We ran r2SCAN on ZrTi3Ni12 (Pnnm) and found that its net spin moment is 0.0 μB per atom.
When K2HfF6 (P-3m1) is calculated with HSE06, the net spin moment is 0.0 μB per atom.
When MgSe (Cm) (no spin) is calculated with r²SCAN+rVV10, the ρ is 3.54 g cm⁻³ and the cohesive energy is 3.64 eV atom⁻¹. When MgSe (phase not stated) is measured, the density is 4.21 g/cm³ and the cohesive energy is 662 kJ/mol (heats of formation).
When U3Co9Ge2B4 (P6/mmm, hexagonal) is calculated with r2SCAN, the volume is 12 A^3/atom.